First-principles data

At the PET-OMat-S+D3(BJ) (machine-learned potential) level, a sheet of MoSeTe [P63mc] (2-layer-thick film) shows an energy of cleavage of 0.62 J m-2.

According to PBE+D3(BJ), a sheet of 1T-SnSe2 [P-3m1] (4 layers) has an energy of cleavage of 0.37 J m-2.